BEEF-vdW gives monoclinic PtTaNbTe<sub>6</sub> (space group Cm) a density of states within about 0.4 eV of the Fermi energy of 0.321 states/eV per atom.